Formula  Symmetry  System  Functional  Remark  Result
dried amorphous SiO2 surface with strained, exposed Si and a free OH density of 1.4 nm⁻²  -  O atom (in CO; bonded to C) of reacted CO (inserted into a surface Si-O bond), surface concentration Γ = 0.69 nm⁻²  r²SCAN ΔSCF on r²SCAN+rVV10 geometries  not checked against measurements; one small patch, and a learned potential made the glass; the surface is metastable, as it has a lower form; other products may be lower  O 1s binding energy shift relative to O bonded to C in gas-phase CO -4.57 eV; initial-state O 1s chemical shift referenced to C-bonded O in the free CO molecule -2.05 eV; electronic relaxation part of the oxygen 1s XPS shift, referenced to O attached to C in CO vapour -2.52 eV
amorphous indium gallium zinc oxide with an atomic ratio of In:Ga:Zn = 1:4:1  -  Zn atom (neighbours O at 1.91, 1.95, 1.95 and 1.99 Å; nearest metal Zn at 2.86 Å; 6.14 Å from the defect) at an O vacancy holding one H (charge 0; as H on metal; the missing O was bonded to 2 Ga; nearest metals Ga at 1.8 Å, Ga at 2.5 Å, Zn at 2.7 Å, Ga at 2.8 Å and Zn at 3.0 Å)  LAK on r²SCAN geometries  a learned potential made the glass; this form is never the stable one in HSE06  Ns↑ − Ns↓ in the atom's PAW sphere 0.002 electrons; l = 1 projected spin population in the atom's PAW augmentation sphere 0.002 electrons; l = 2 spin population in the atom's PAW augmentation sphere 0.002 electrons
amorphous WO3 with 4.1 OH per nm² (a model of tungsten's native oxide)  -  reaction O-H* + Ru(EtCp)2 → O-Ru(EtCp)* + EtCpH (Ru(EtCp)2 = bis(ethylcyclopentadienyl)ruthenium) at a full inhibitor layer of acetic acid (bound by AcOH + OH* → C2H3O2* + H2O; 3.4 per nm²), less one molecule per cell,, 1.46 nm² cell, gas at 10 Pa  transition-state theory on HSE06-D3(BJ)//r²SCAN+rVV10  not checked against measurements; one patch of a glass that a learned potential made; the separated products may be too high; with estimated vibrations  activation energy from the local Arrhenius slope for gaseous product desorption at 250 °C 0.83 eV; 250 °C desorption rate constant of the gaseous product, as log10(k/s⁻¹) 11.6
gaseous CF3CF=CHF  -  name: (Z)-1,2,3,3,3-pentafluoropropene  ωB97M-V without VV10//ωB97X-D3(BJ)  -  μ 1.60 D; mean static electronic polarizability ⟨α⟩ 6.34 Å³
substitutional defect Al_W in an unsupported 2H-WS2 sheet one monolayer thick  -  -  rev-vdW-DF2  a lower bound, as the guest's own compounds aren't counted; not checked against measurements  neutral defect formation energy (W-rich, Al from fcc Al) 3.10 eV; neutral defect formation energy (S-rich, Al from fcc Al) 0.61 eV
Si(001)-(2×1):Cl  -  reaction GeCl2(g) + Cl* → GeCl3* (insertion in a surface bond) at a surface Si atom, periodic cell with a 2.36 nm² cross section  transition-state theory on rev-vdW-DF2//r²SCAN+rVV10  not checked against measurements  base-10 logarithm of the forward reaction rate constant (s⁻¹) from the adsorbed complex at 800 °C 7.6
interstitial N in a stack of orthorhombic Hf0.5Zr0.5O2 between TiN(111) electrodes with 5.6 more O per nm²  -  1.5 Å from the outermost electrode layer at interface 1, areal density 6.3×10¹³ cm⁻²  r2SCAN  one site in one model; the defect moves or rebonds away from this site; the oxide holds a little charge at the Fermi level; only its sign was checked against measurements  change in n-type Schottky barrier height, ΔSBH_n (positive with rising EWF) 0.09 eV
reaction Nb(CH3O)5(g) + 4 SiH3Cl(g) → NbSi2(s) + 2 SiCl2(g) + 5 CO(g) + 27/2 H2(g)  -  -  RPBE//rev-vdW-DF2  this method missed its lab check, putting depositions too far uphill  electronic reaction energy ΔEr 10.79 eV; reaction Gibbs energy at 200 °C with all gaseous species at partial pressures of 1 bar -0.65 eV; reaction Gibbs energy at 300 °C with all gaseous species at partial pressures of 1 bar -2.59 eV; reaction Gibbs energy at 400 °C with all gaseous species at partial pressures of 1 bar -4.55 eV
the reaction Ir(CH2CHCH2)(CO)3* → Ir(CO)3* + CH2CHCH2* on Ir(111)  -  -  harmonic transition-state theory on rev-vdW-DF2  this method missed its lab check on barriers; it probably has a faster way to split  log10 of the reverse reaction rate per site in s⁻¹ at unit coverages and 300 °C 1.9; log10 of the reaction probability per incident gas molecule at 300 °C 0.0
Ru adatom on Ru/Si-terminated Pnma Ru2Si(010)  -  unreconstructed  r2SCAN  not checked against measurements; its lowest form is Ru on Si's site plus Si adatom; may include the magnetism of the slab's underside; uses lower magnetic states in which it wasn't relaxed; this ideal face wouldn't be stable in equilibrium  E_f,eff (300 °C, stoichiometric bulk reference) 1.34 eV
V_O in a-In-Ga-Zn-O (In:Ga:Zn = 1:1:2)  -  S1 (162-atom structural model)  r2SCAN  a learned potential made the glass; not checked against measurements; corrected for the glass's own relaxation  percolation barrier for migration, referenced to the deepest site, charge +2 1.31 eV
polar orthorhombic (Pca21) ZrO2 with In on 6.25% of the cation sites and Ta on 6.25% of the cation sites  -  stress-free, one quasi-random Zr28In2Ta2O64 cell, uniform polarization reversal with oxygen crossing the cation planes, through Pbcm  r2SCAN  not checked against measurements  barrier height for polarization switching 139.3 meV per formula unit; reaction energy of polarization switching, E_final − E_initial, without dopant rearrangement 0.7 meV per formula unit; ferroelectric polarization Ps along c, half of the total reversal 2P_s 68.7 μC/cm2
clean TiN(100)  -  bis(ethylcyclopentadienyl)ruthenium adsorbed on a full inhibitor layer of benzenethiol (bound by PhSH → C6H5S* + ½ H2; 2.8 per nm²), lateral cell area: 1.78 nm²  r²SCAN+rVV10  not checked against measurements  adsorption energy for molecular (undissociated) adsorption, negative if favorable -0.81 eV
freestanding (100)-oriented monoclinic ZrO2 (P21/c) thin film with a thickness of 6 cation layers  -  each face with 1 O exchanged for NH per 28 Å²  LDA on r²SCAN+rVV10 geometries  not checked against measurements  surface energy (mean of both faces, relative to the crystal and free NH3 and H2O at 0 K) 2.4 J/m^2; relative energy (references: monoclinic P21/c bulk, free NH3 and free H2O, 0 K) 688.9 meV per cation; substitution energy relative to the clean slab, per O replaced by NH, with NH3 as reactant and H2O as by-product (negative if exothermic) 0.991 eV
Al  -  In–vacancy complex (In_Al–V_Al), at the energy minimum of the migration path  r2SCAN  the same calculation in PBEsol missed its lab check  lowest eigenvalue of the elastic dipole tensor (positive for lattice expansion) 1.3 eV; intermediate eigenvalue of the elastic dipole tensor (positive for lattice expansion) 3.5 eV; elastic dipole tensor, max. principal value (> 0 for expansion) 3.5 eV
gas-phase dissociation BCl2(dmae) → BCl2 + dmae  -  dmae: 2-dimethylaminoethoxo  PBE0-D3(BJ)//ωB97X-D3(BJ)  not checked against measurements  bond dissociation energy at 0 K 6.05 eV
c-In2O3  -  Rh incorporated on the In sublattice (Rh_In), In site with S6 symmetry, neutral charge state, defect concentration 1 × 10²⁰ cm⁻³  PBEsol (partly with r²SCAN force constants) + T-matrix and Boltzmann transport  the same calculation in r2SCAN missed its lab check  average inverse relaxation time for phonon-defect scattering at 0.5 THz (force-constant change ΔK only) 0.012 ns⁻¹; average inverse relaxation time for phonon-defect scattering at 1 THz (force-constant change ΔK only) 0.15 ns⁻¹; average inverse relaxation time for phonon-defect scattering at 1.5 THz (force-constant change ΔK only) 0.67 ns⁻¹; average inverse relaxation time for phonon-defect scattering at 2 THz (force-constant change ΔK only) 2.1 ns⁻¹; average inverse relaxation time for phonon-defect scattering at 3 THz (force-constant change ΔK only) 22 ns⁻¹; average inverse relaxation time for phonon-defect scattering at 4 THz (force-constant change ΔK only) 33 ns⁻¹
Zr(NEtMe)4 adsorbed on Ru(0001), with a quarter layer of O in hcp hollows (2×2)  -  molecularly adsorbed at 0.57 per nm²  r²SCAN+rVV10  -  deformation energy of the substrate 0.79 eV; adsorbate contribution to the deformation energy 1.91 eV; adsorbate-slab interaction energy, excluding deformation energies -5.70 eV; non-local van der Waals contribution to the adsorption energy -1.62 eV
bare C54 TiSi2(001) surface  -  reaction Ru(acac)2(CO)2 → Ru(acac)(CO)2* + acac* (with further changes of bonds; Ru(acac)2(CO)2 = bis(acetylacetonato)dicarbonylruthenium), at a gas pressure of 10 Pa, in a 1.57 nm² simulation cell  transition-state theory on r²SCAN+rVV10  this method missed its lab check on sticking probabilities; a higher saddle may lie on the way; a lower, reacted state exists; crowded by its periodic images; includes a rearrangement of the surface; other bonds change too; the adsorbed molecule has a nearly broken bond; the product can fall back, so it assumes a further step that takes 1 s; the slab has a lower form  log10 of the site-normalized net reaction rate in s⁻¹ at 150 °C, with competing channels neglected -1.3; log10 of the site-normalized net reaction rate in s⁻¹ at 250 °C, with competing channels neglected -0.9; log10 of the site-normalized net reaction rate in s⁻¹ at 350 °C, with competing channels neglected -0.6; log10 of the site-normalized net reaction rate in s⁻¹ at 450 °C, with competing channels neglected -0.5
gas-phase oxidative-addition pathway from Pt(CH2CHCH2)2 + H2 to PtH2(CH2CHCH2)2  -  -  ωB97M-V//ωB97X-D3(BJ)  this method missed its lab check on transition metals' reaction enthalpies  ΔH_rxn at 298 K 35.4 kJ mol⁻¹; ΔGr at 1 bar and 100 °C 79.7 kJ mol⁻¹; ΔGr at 1 bar and 200 °C 91.9 kJ mol⁻¹; ΔGr at 1 bar and 300 °C 104.3 kJ mol⁻¹; ΔGr at 1 bar and 400 °C 116.8 kJ mol⁻¹
O interstitial in an amorphous In-Zn mixed oxide (In:Zn = 2:1 by moles of metal)  -  at a site where it rests at charge 0 as a peroxide ion, with O bonded to In at 2.20 Å, In at 2.26 Å, and O bonded to In at 2.18 Å, In at 2.26 Å, In at 2.31 Å, Fermi level at the conduction band minimum, against ½O2  HSE06  a learned potential made the glass; not checked against measurements, and a related check on crystals missed; a single hole may be bound too weakly; one site in one model  E^f (q = -1) 0.63 eV
aqueous cleavage of the Si-N bond of Si(NH2)3-NHSiH3 (a cluster model of silicon nitride) by acetic acid  -  3 additional explicit water molecules, 1 M etchant, associative mechanism  r²SCAN-D4/SMD//B3LYP-D4  this method missed its lab check; probably overstates the barrier, as another protonated group would leave first; ωB97M-V's Si-N barriers are far below those from measured etch rates  largest free energy barrier at 25 °C measured from the reactants or any preceding on- or off-pathway minimum 89.1 kJ mol⁻¹; log10 of the pseudo-first-order Eyring rate constant per bond in s⁻¹ at 25 °C and 1 mol/L etchant -2.8
surface step Al(CH2CHCH2)(N(CH3)2)* → Al(CH2CHCH2)* + N(CH3)2* on the Al/Ni-terminated NiAl(110) surface  -  -  RPBE//rev-vdW-DF2  the saddle has no imaginary mode on a rigid slab  reaction barrier measured from the adsorbed reactant 0.87 eV
bare anatase TiO2(101)  -  etch step *Ti + *OH + HF(g) → *Ti-F + H2O(g) (HF turning OH into H2O; once the site has reacted with 1 HF), lateral cell area of 1.16 nm²  r²SCAN+rVV10  -  ZPE correction to Ea (from the adsorbed state) -0.03 eV; ΔZPE of the transition state relative to the separated reactants 0.06 eV; zero-point correction to the adsorption energy before reaction 0.08 eV; zero-point energy correction to the reaction energy, from separated reactants to separated products 0.01 eV
the gas-phase dissociative ionization e⁻ + AlBr3(SMe2) → AlBr2(SMe2)⁺ + Br + 2 e⁻  -  -  B2GP-PLYP-D3(BJ)//ωB97X-D3(BJ)  not checked against measurements  thermochemical threshold at 0 K 10.40 eV
*AlHF2 → *AlF2 + *H on Al3Ti(110) (Al-terminated)  -  -  harmonic transition-state theory on r²SCAN+rVV10//rev-vdW-DF2  the same calculation in rev-vdW-DF2 missed its lab check on barriers  log10 k_fwd (s⁻¹) at 200 °C 9.9; log10 k_fwd (s⁻¹) at 300 °C 10.5; log10 k_fwd (s⁻¹) at 400 °C 11.0; log10 of the reverse reaction rate per site in s⁻¹ at unit coverages and 300 °C 10.8; log10 of the reaction probability per incident gas molecule at 300 °C 0.0
N_O defect in amorphous Ga2O3  -  site: O, original bonds: O–Ga 1.86 Å, O–Ga 1.86 Å, O–Ga 1.91 Å  r2SCAN  a learned potential made the glass; not checked against measurements, and a related check on crystals missed; a single hole may be bound too weakly; one site in one model; includes a lasting rearrangement of the glass  defect correlation energy U_eff -1.02 eV
H-terminated Si(110) except at the reaction site  -  reaction Si2H6(g) → Si2H5* + H* (dissociative adsorption) at two bonded surface atoms (bare Ge and bare Ge), 1.25 nm² slab cell  transition-state theory on RPBE//r²SCAN+rVV10  r2SCAN+rVV10 missed its lab check on barriers  lg(r/s⁻¹) per free surface site, gas → TS, 1 Torr, 400 °C -5.8; lg(r/s⁻¹) per free surface site, gas → TS, 1 Torr, 600 °C -4.0; lg(r/s⁻¹) per free surface site, gas → TS, 1 Torr, 800 °C -2.9; lg(r/s⁻¹) per free surface site, gas → TS, 1 Torr, 1000 °C -2.0
third transition state in the aqueous cleavage of the Ge-O bond of GeCl3-OGeH3 (a cluster model of GeO2) by HF with H3O⁺  -  3 further explicit waters, etchant at 1 mol/L, its parts already together, associative path; at this point: Ge-O forms and H transfer  B3LYP-D4/C-PCM  -  length of the Ge–O bond to the leaving group 1.904 Å; imaginary frequency magnitude 353 cm^-1; internuclear distance of the nascent Ge–O bond 2.972 Å; angle of the bond being formed to the leaving-group bond 73 degrees
a-In-Zn-O (cation ratio In:Zn = 1:2)  -  O atom (bonded to 2 In and 2 Zn; 3.23 Å from the defect) at an O vacancy holding one H (charge +1; as H on metal; the missing O was bonded to 4 In; nearest metals In at 1.9 Å, In at 2.2 Å, In at 2.5 Å, Zn at 2.9 Å and In at 2.9 Å)  r2SCAN  not checked against measurements; a learned potential made the glass; without the cell's charged background, about 0.2 eV higher per unit of positive charge; with the core hole its sign may differ  O 1s binding energy shift in the initial-state approximation, relative to the O mean in the pristine film 0.42 eV; O 1s binding energy shift in the initial-state approximation, relative to the same atom without the defect 0.19 eV
beta-Si3N4  P63/m  interstitial N, net spin 0 μB at charge +1 and 1 μB at charge 0  HSE06  -  offset ΔQ of the potential energy curve minima for charge states +1 and 0 1.15 amu^½ Å; largest single-atom relaxation between charge states +1 and 0 0.12 Å
2H-MoS2  P63/mmc  Cu incorporated on the Mo sublattice (Cu_Mo), at the chemical-potential limit giving the lowest formation energy, Δμ(Cu) = -0.49 eV, Δμ(Mo) = -2.83 eV (elemental references)  r²SCAN+rVV10 with HSE06 band edges  not checked against measurements  formation energy at the VBM for charge state +1 3.69 eV; formation energy at the VBM for charge state 0 3.66 eV; formation energy at the VBM for charge state -1 4.19 eV; formation energy at the VBM for charge state -2 5.29 eV; formation energy at the VBM for charge state -3 6.95 eV; formation energy for EF in the middle of the band gap 3.45 eV